DFT results

According to HSE06, a (100)-oriented Sn3IrCa surface [I4mm, No. 107] (4.7 Å slab) (remark: doubtful: it includes the strain energy of another functional's geometry) has a surface energy of 0.69 J/m². According to HSE12s, a neutral Pt-site vacancy (V(Pt)) (next to 4 Mo and 8 Pt) in Pt6MoMg [P4/mmm, No. 123] (32-atom supercell) has a density of states within about 0.4 eV of the Fermi level of 0.462 states/eV per atom. According to SG4, Zn replacing Al (Zn(Al)) in AlNiHf4 [I422, No. 97] (1 out of 4) has a density of states within about 0.4 eV of the Fermi level of 1.141 states/eV per atom. At the r²SCAN level, the (100) surface of CoCrAs2 [Pmn21] (6.9 Å film) shows a work function of 4.77 eV. According to r²SCAN, In replacing Al (In(Al)) in AlAu [P-6m2, No. 187] (8.33% In-doped) has a density of states within about 0.4 eV of the Fermi level of 0.259 states/eV per atom. At the rVV10 level, Bi8Te3 [R-3m, No. 166] shows a shear modulus (Hill average) of 18.22 GPa, a Young's modulus (Hill average) of 46.48 GPa, an elastic constant C11 of 66.11 GPa, an elastic constant C12 of 24.32 GPa and an elastic constant C13 of 24.17 GPa. At the HSE06 level, the (11-20) surface of Mg2Ag3In [P-3m1] (4.7 Å film) (remark: doubtful) shows a density of states within about 0.2 eV of the Fermi level of 0.283 states/eV per atom. At the r²SCAN level, a two-dimensional crystal of SnWS4 shows a lattice constant a of 3.376 Å, a lattice constant b of 6.272 Å and a height between the outermost atoms of 3.109 Å. At the LDA level, a neutral Pt antisite on the Al site (Pt(Al)) (next to 6 Al, 6 Ni and 2 Pt) in Al6Ni5Pt [Pmmm, No. 47] (24-atom supercell) shows a density of states within about 0.4 eV of the Fermi level of 0.464 states/eV per atom. According to MACE-MPA-0 (machine-learned potential), a neutral Mg-on-Hf antisite (site 2 of 2) in MgHf3Pd12 [P4/mmm] (32-atom cell, from the pure elements) has a formation energy of 1.47 eV. At the PBEsol level, a neutral Ca interstitial (Ca(i)) in Ga4NiCa [Pmma, No. 51] (24-atom supercell) shows a largest shift of a host atom of 0.831 Å. According to r²SCAN, a neutral Zr antisite on the Hf site (Zr(Hf)) in ordered Hf0.5Zr0.5Cr2 [F-43m, No. 216] (24-atom supercell) has a mean outward shift of the defect site's first shell of neighbours of 0.006 Å and a largest shift of a host atom of 0.009 Å. According to HSE06, a two-dimensional crystal of manganese ditelluride (MnTe2) [P-3m1, No. 164] (3L) has a net magnetic moment of 1.02 μB per atom. At the r²SCAN level, ReSeTe [F-43m] shows a theoretical band gap of 0.29 eV. According to r²SCAN, W substituting for Ti (site 2 of 3) in Ti5Pd [Cmmm] (1 in 20) has a substitution energy of 0.26 eV. At the SCAN+rVV10 level, ordered AlAs0.25P0.25Sb0.5 [P2/m, No. 10] shows a theoretical band gap of 0.00 eV. At the HSE06 level, a (110)-oriented Heusler InPt2Sc surface (9.2 Å slab) shows a theoretical band gap of 0.00 eV. At the N12 level, a neutral Mn antisite on the Ti site (Mn(Ti)) in full-Heusler AlMn2Ti (32-atom supercell) shows a density of states within about 0.4 eV of the Fermi level of 0.916 states/eV per atom, a spin polarisation near the Fermi level of -59.23 %, a net spin moment of the cell of 24.83 μB and a largest spin moment on one atom of 1.789 μB. According to r2SCAN+D3(BJ), Hg replacing Al (Hg(Al)) in AlSrGeH [P3m1, No. 156] (1 out of 18) (remark: doubtful: it includes the strain energy of another functional's geometry) has a substitution energy of 1.35 eV. According to r²SCAN, Ir substituting for Ru in hcp Ru [P63/mmc] (1 in 36) has a substitution energy of -0.24 eV. According to HSE06, Cl substituting for S in AgCu2GaS4 [I-42m] (1 in 16) has a density of states within about 0.4 eV of the Fermi level of 0.484 states/eV per atom. According to HISS, the (010) surface of Ba3IrO6 [C2/m] (9.0 Å film) (remark: not the ground state) has a largest spin moment on one atom of 1.589 μB. According to r²SCAN, Cd substituting for Zn (site 1 of 4) in Ir2AgZn9 [P4/mmm] (1 in 36) has a density of states within about 0.4 eV of the Fermi level of 0.276 states/eV per atom. At the HSE06 level, GaIr2Ti [I4/mmm, No. 139] shows an elastic Debye temperature of 408.8 K. At the PBEsol level, MoNbTi [P3m1, No. 156] shows a bulk modulus of 185 GPa. At the PBEsol+DMFT level, FeLaF6 [Fm-3m, No. 225] shows a largest lasting moment of a d shell in the paramagnet of 4.809 μB and a largest instantaneous moment of a d shell of 4.827 μB. At the r2SCAN+D3(BJ) level, Sn substituting for Bi in Pt2BiSe3 [R-3m] (1 in 4) shows a density of states within about 0.4 eV of the Fermi level of 0.412 states/eV per atom. At the PBEsol level, Co6SiGe2 [P-62m, No. 189] shows a density of states within about 0.4 eV of the Fermi level of 1.262 states/eV per atom, a spin polarisation near the Fermi level of -50.95 % and a largest spin moment on one atom of 0.938 μB. At the SOGGA11 level, Sb substituting for Ge (8-fold site) in HfGe2 [C2/c] (1 in 20) shows a density of states within about 0.4 eV of the Fermi level of 0.327 states/eV per atom. According to PBEsol+SOC, the (11-20) surface of TiCo2P2 [P-3m1] (3.6 Å film) has a density of states within about 0.2 eV of the Fermi level of 1.232 states/eV per atom and a largest orbital moment on one atom, in size of 0.053 μB. According to PBE0@PBE, a (111)-oriented vacancy-ordered double perovskite cesium hexabromostannate surface [Fm-3m, No. 225] (6.2 Å slab) has a theoretical smallest direct gap of 3.696 eV. At the PET-OMat-S (machine-learned potential) level, SnPbMgS3 [P3m1, No. 156] shows a volume of 23.2 Å³ per atom.